At the r2SCAN with HSE06 band edges level, La_Sr in SrGeO3 [P-1] (2i site at (0.25, 0.5, 0.01), under the growth conditions most favorable for the defect) (remark: further charges may be stable) shows a formation energy with Fermi level at valence band top (charge +1) of -3.45 eV.